formula  symmetry  functional  remark  result
YScIn2N4  Cm, no. 8  DFT-r2SCAN  -  electron effective mass 0.18 m0
TiVW2N4  Pmm2, no. 25  MACE-MPA-0 (machine-learned potential)  without LO-TO splitting  highest-frequency Γ mode without LO–TO splitting 583 1/cm